PBEsol gives the (100) face of In2Al3Sb5 (space group I-4m2, tetragonal) (6.7 Å film) (remark: doubtful) an electron work function of 4.8 eV.
r²SCAN+SOC predicts that the (100) face of Ba3Sr2Ca (space group Cmmm, orthorhombic) (6.6 Å film) has an electron work function of 2.3 eV.
rev-vdW-DF2 gives the (100) face of Ca2Pd2Bi (space group P4/mbm, tetragonal) (7.8 Å film) an electron work function of 3.2 eV.
r²SCAN+SOC gives the (10-10) face of Ru5Ir (space group P-62m, hexagonal) (4.0 Å film) an electron work function of 4.4 eV.
HSE06 predicts that the (110) face of Ag9Cu (space group Pmmm, orthorhombic) (9.3 Å film) has an electron work function of 4.3 eV.
LDA gives the (010) face of Mo3GeSi5 (space group Imm2, orthorhombic) (19.3 Å film) an electron work function of 5.1 eV.
HSE06 predicts that the (010) face of Si3CSn2 (space group Cm, monoclinic) (7.7 Å film) has an electron work function of 4.7 eV.
HSE12s predicts that the (11-20) face of Pt2SnBi (space group P-6m2, hexagonal) (10.6 Å film) has an electron work function of 4.6 eV.
PBEsol gives a (101) film of BaRu2As2 (about 8 Å thick (on the ordered crystal's own axes), with Bi for the outermost As) an electron work function of 4.2 eV.
LDA gives the (10-11) face of Sr4Te3 (space group R-3m, rhombohedral) (11.9 Å film) an electron work function of 3.1 eV.
HSE12s predicts that the (10-10) surface of ZrPtSi (space group P63mc) (7.3 Å film) has an electron work function of 4.9 eV.
N12 gives the (10-10) face of HfPd3Al2 (space group P-3m1, trigonal) (11.5 Å film) an electron work function of 3.5 eV.
r²SCAN+D3(BJ) gives the (11-20) face of La3ZnN (space group R-3c, rhombohedral) (7.0 Å film) an electron work function of 2.3 eV.
r²SCAN+rVV10 predicts that the (11-20) face of Co2AgAl (space group P-6m2, hexagonal) (8.0 Å film) has an electron work function of 4.2 eV.
PBEsol gives the (100) face of SrIn2Bi (space group Pmmn, orthorhombic) (9.7 Å film) an electron work function of 3.5 eV.
PBEsol gives the (100) face of CaCo2Sb2 (space group I4/mmm, tetragonal) (8.5 Å film) an electron work function of 4.2 eV.